Simulation summary

InGaZnO4 (P2/m), Sn on Ga's site next to a vacancy of Ga, Ga and Zn ordered in rows, charge -2, atom: Zn with 5 O at 1.97 to 2.08 Å, 3.1 Å from the defect / r2SCAN ΔSCF (remark: such values missed their lab check, which had only other elements) / Zn 2p BE shift vs. pristine crystal -1.07 eV / initial-state contribution to the Zn 2p core-level shift relative to the perfect crystal -1.05 eV / final-state contribution to the Zn 2p core-level shift relative to the perfect crystal -0.02 eV
amorphous mixed oxide of indium, gallium and zinc in the atomic proportions 1:1:4, Zn atom (neighbours O at 1.89, 1.91 and 1.92 Å; nearest metal Zn at 2.85 Å; 2.32 Å from the defect) at an O vacancy (charge +2; the missing O was bonded to 1 In, 1 Ga and 1 Zn; nearest metals In at 2.2 Å, Zn at 2.3 Å, Ga at 2.8 Å, Zn at 3.1 Å and Zn at 3.4 Å) / LAK ΔSCF on r2SCAN geometries (remark: not checked against measurements; a learned potential made the glass; without the cell's charged background, about 0.2 eV higher per unit of positive charge) / Zn 2p BE shift vs. mean Zn BE of the defect-free film 0.86 eV
amorphous Ga-Zn-O with Ga:Zn = 1:5, Zn atom (with a share of the trapped electrons; neighbours O at 1.89, 2.00 and 2.20 Å; nearest metal Ga at 2.35 Å; 4.73 Å from the defect) at interstitial H (charge -1; as a hydroxyl; nearest metals Zn at 2.4 Å, Zn at 2.4 Å, Zn at 2.4 Å, Ga at 2.9 Å and Zn at 2.9 Å) / r2SCAN ΔSCF (remark: not checked against measurements; a learned potential made the glass; metals trap two of the electrons, and in HSE06 such forms are almost never as stable as charge +1; without the cell's charged background, about 0.2 eV higher per unit of positive charge) / Zn 2p BE shift vs. mean Zn BE of the defect-free film -0.42 eV
amorphous Ga-Zn-O with Ga:Zn = 1:2, Zn atom (neighbours O at 1.92, 1.94, 1.97 and 2.17 Å; nearest metal Ga at 2.91 Å; 2.41 Å from the defect) at interstitial H (charge +1; as a hydroxyl; nearest metals Zn at 2.3 Å, Zn at 2.4 Å, Ga at 2.5 Å, Zn at 2.5 Å and Zn at 2.6 Å) / LAK ΔSCF on r2SCAN geometries (remark: not checked against measurements; a learned potential made the glass; without the cell's charged background, about 0.2 eV higher per unit of positive charge) / Zn 2p BE shift vs. mean Zn BE of the defect-free film 0.73 eV
amorphous In-Zn-O with In:Zn = 2:1, Zn atom (neighbours O at 1.92, 1.96 and 1.97 Å; H at 1.72 Å; nearest metal In at 3.05 Å; 1.72 Å from the defect) at interstitial H (charge -1; as H on metal; nearest metals Zn at 1.7 Å, In at 1.8 Å, Zn at 3.0 Å, In at 3.2 Å and In at 3.3 Å) / r2SCAN ΔSCF (remark: not checked against measurements; a learned potential made the glass; usually not the lowest form at this charge; without the cell's charged background, about 0.2 eV higher per unit of positive charge) / Zn 2p BE shift vs. mean Zn BE of the defect-free film 0.16 eV
amorphous mixed oxide of indium, gallium and zinc in the atomic proportions 4:2:3, Zn atom (neighbours O at 1.89, 1.94, 2.03 and 2.12 Å; nearest metal Zn at 2.99 Å), pristine, quenched model 3 / LAK ΔSCF on r2SCAN geometries (remark: not checked against measurements; a learned potential made the glass) / Zn 2p BE shift vs. mean Zn BE of the defect-free film -0.09 eV
amorphous mixed oxide of indium, gallium and zinc in the atomic proportions 1:3:2, Zn atom (neighbours O at 1.85, 1.90 and 1.93 Å; nearest metal Ga at 3.11 Å; 2.38 Å from the defect) at interstitial H (charge +1; as a hydroxyl; nearest metals Zn at 2.4 Å, Ga at 2.4 Å, In at 2.7 Å, Zn at 3.1 Å and In at 3.1 Å) / HSE06 ΔSCF on r2SCAN geometries (remark: not checked against measurements; a learned potential made the glass; without the cell's charged background, about 0.2 eV higher per unit of positive charge) / Zn 2p BE shift vs. mean Zn BE of the defect-free film 0.93 eV
amorphous mixed oxide of indium, gallium and zinc in the atomic proportions 2:1:3, Zn atom (neighbours O at 1.89, 1.90, 1.98 and 2.16 Å; nearest metal Zn at 3.00 Å), pristine, quenched model 1 / LAK ΔSCF on r2SCAN geometries (remark: not checked against measurements; a learned potential made the glass) / Zn 2p BE shift vs. mean Zn BE of the defect-free film -0.04 eV
Al2O3 on InGaZn4O7 (both amorphous), Zn atom (bonded to 1 H at 1.70 Å and 3 O at 1.94 to 2.12 Å; bonded to the added H; 0.4 Å into the amorphous InGaZn4O7 from the interface) at an O vacancy with added 2 H (charge +2; 1.2 Å into the amorphous Al2O3 from the interface) in a stack / PBEsol ΔSCF on HSE06 geometries (remark: atoms' shifts narrowly missed their lab check; one small model of the interface; includes a wider rearrangement of the stack) / Zn 2p chemical shift from the average binding energy in the bulk-like region of the amorphous InGaZn4O7 in the absence of the defect 1.06 eV / Zn 2p binding energy shift due to initial-state effects, relative to the line averaged over the interior of the amorphous InGaZn4O7 before the defect is introduced 1.17 eV / Zn 2p final-state shift, referenced to the mean peak position in the interior of the pristine amorphous InGaZn4O7 -0.11 eV
amorphous mixed oxide of indium, gallium and zinc in the atomic proportions 1:3:6, Zn atom (neighbours O at 1.83, 1.85 and 1.91 Å; nearest metal Zn at 3.07 Å; 2.56 Å from the defect) at an O vacancy (charge +2; the missing O was bonded to 1 Ga and 3 Zn; nearest metals Zn at 2.2 Å, Ga at 2.5 Å, Zn at 2.6 Å, Zn at 2.7 Å and Zn at 3.4 Å) / HSE06 ΔSCF on r2SCAN geometries (remark: not checked against measurements; a learned potential made the glass; without the cell's charged background, about 0.2 eV higher per unit of positive charge) / Zn 2p BE shift vs. mean Zn BE of the defect-free film 0.70 eV
amorphous mixed oxide of indium, gallium and zinc in the atomic proportions 1:1:2, Zn atom (neighbours O at 1.93, 2.00 and 2.03 Å; H at 1.66 Å; nearest metal Zn at 2.57 Å; 1.66 Å from the defect) at interstitial H (charge -1; as H on metal; nearest metals Zn at 1.7 Å, Zn at 1.8 Å, Ga at 2.2 Å, Zn at 2.9 Å and Zn at 3.1 Å) / r2SCAN ΔSCF (remark: not checked against measurements; a learned potential made the glass; usually not the lowest form at this charge; includes a lasting rearrangement of the glass; without the cell's charged background, about 0.2 eV higher per unit of positive charge) / Zn 2p BE shift vs. mean Zn BE of the defect-free film 0.24 eV
amorphous mixed oxide of indium, gallium and zinc in the atomic proportions 2:2:1, nearest metal to an H on metal at interstitial H (charge -1) / HSE06 ΔSCF on r2SCAN geometries (remark: not checked against measurements; a learned potential made the glass; without the cell's charged background, about 0.2 eV higher per unit of positive charge; some sites include a lasting rearrangement of the glass; most sites probably have a lower form) / min. ΔBE(Zn 2p) (7 Zn sites, vs. mean Zn BE of the defect-free film) -0.43 eV / highest Zn 2p core-level shift among 7 Zn sites, relative to the mean Zn 2p binding energy of the defect-free film 0.73 eV
amorphous In-Ga-Zn oxide (In:Ga:Zn = 2:1:1), Zn atom (with a share of the trapped electrons; neighbours O at 1.88 and 2.03 Å; H at 1.76 Å; nearest metal In at 2.68 Å; 1.47 Å from the defect) at an O vacancy holding one H (charge -1; as H on metal; the missing O was bonded to 2 In and 2 Zn; nearest metals Zn at 1.5 Å, In at 2.1 Å, In at 2.2 Å, Zn at 2.4 Å and In at 3.4 Å) / LAK ΔSCF on r2SCAN geometries (remark: not checked against measurements; a learned potential made the glass; it may ionize in a larger cell; metals trap two of the electrons, and in HSE06 such forms are almost never as stable as charge +1; without the cell's charged background, about 0.2 eV higher per unit of positive charge) / Zn 2p BE shift vs. mean Zn BE of the defect-free film 0.19 eV
amorphous mixed oxide of indium, gallium and zinc in the atomic proportions 2:3:1, Zn atom (neighbours O at 1.93, 1.96, 1.99 and 2.05 Å; nearest metal Ga at 2.98 Å), pristine, quenched model 2 / LAK ΔSCF on r2SCAN geometries (remark: not checked against measurements; a learned potential made the glass) / Zn 2p BE shift vs. mean Zn BE of the defect-free film 0.12 eV
amorphous mixed oxide of indium, gallium and zinc in the atomic proportions 3:1:1, nearest metal to an H on metal at interstitial H (charge -1) / HSE06 ΔSCF on r2SCAN geometries (remark: not checked against measurements; a learned potential made the glass; without the cell's charged background, about 0.2 eV higher per unit of positive charge; some sites include a lasting rearrangement of the glass; most sites probably have a lower form) / Zn 2p ⟨ΔE_b⟩ over 4 Zn sites (zero at the mean Zn binding energy of the film without defects) 0.08 eV / min. ΔBE(Zn 2p) (4 Zn sites, vs. mean Zn BE of the defect-free film) -0.21 eV / highest Zn 2p core-level shift among 4 Zn sites, relative to the mean Zn 2p binding energy of the defect-free film 0.36 eV
amorphous In-Zn-O with In:Zn = 1:1, Zn atom (with a share of the trapped electrons; neighbours O at 2.02, 2.02 and 2.05 Å; nearest metal In at 2.71 Å; 1.7 Å from the defect) at an O vacancy (charge 0; the missing O was bonded to 2 In and 3 Zn; nearest metals Zn at 1.7 Å, In at 2.0 Å, Zn at 2.2 Å, Zn at 2.6 Å and In at 2.6 Å) / LAK ΔSCF on r2SCAN geometries (remark: not checked against measurements; a learned potential made the glass) / Zn 2p BE shift vs. mean Zn BE of the defect-free film 0.08 eV
B4 zinc oxide, vanadium on the Zn site, charge +3, atom: Zn with 4 O at 1.92 to 2.23 Å, 3.3 Å from the defect / PBEsol ΔSCF on r2SCAN geometries (remark: such values missed their lab check, which had only other elements) / Zn 2p BE shift vs. pristine crystal 1.43 eV
amorphous mixed oxide of indium, gallium and zinc in the atomic proportions 2:1:2, Zn atom (with a share of the trapped electrons; neighbours O at 1.94, 1.99 and 2.03 Å; nearest metal In at 2.56 Å; 1.8 Å from the defect) at an O vacancy (charge 0; the missing O was bonded to 2 In and 2 Zn; nearest metals Zn at 1.8 Å, In at 1.9 Å, Zn at 2.2 Å, In at 2.5 Å and In at 2.9 Å) / r2SCAN ΔSCF (remark: not checked against measurements; a learned potential made the glass; it may ionize in a larger cell) / Zn 2p BE shift vs. mean Zn BE of the defect-free film -0.18 eV
Al2O3 on In3GaZn2O8 (both amorphous), Zn atom (bonded to 5 O at 1.95 to 2.26 Å; 4.8 Å into the amorphous In3GaZn2O8 from the interface) in a stack / PBEsol ΔSCF on HSE06 geometries (remark: atoms' shifts narrowly missed their lab check; one small model of the interface) / ΔBE(Zn 2p) vs. the amorphous In3GaZn2O8 interior mean 0.20 eV / initial-state (IS) term of the Zn 2p core-level shift (CLS) with the mean line inside the amorphous In3GaZn2O8 taken as zero -0.01 eV / screening contribution to the Zn 2p binding energy shift relative to the average in the amorphous In3GaZn2O8 interior 0.21 eV
amorphous In-Ga-Zn oxide (In:Ga:Zn = 3:1:2), Zn atom (neighbours O at 1.95, 1.96, 2.00 and 2.08 Å; nearest metal Zn at 2.97 Å; 2.32 Å from the defect) at interstitial H (charge +1; as a hydroxyl; nearest metals Zn at 2.3 Å, Zn at 2.3 Å, In at 2.6 Å, In at 2.9 Å and In at 3.0 Å) / LAK ΔSCF on r2SCAN geometries (remark: not checked against measurements; a learned potential made the glass; without the cell's charged background, about 0.2 eV higher per unit of positive charge) / Zn 2p BE shift vs. mean Zn BE of the defect-free film 0.43 eV
amorphous mixed oxide of indium, gallium and zinc in the atomic proportions 5:1:3, Zn atom (neighbours O at 1.91, 1.97, 2.01 and 2.07 Å; nearest metal Zn at 3.07 Å), pristine, quenched model 4 / r2SCAN ΔSCF (remark: not checked against measurements; a learned potential made the glass) / Zn 2p BE shift vs. mean Zn BE of the defect-free film -0.24 eV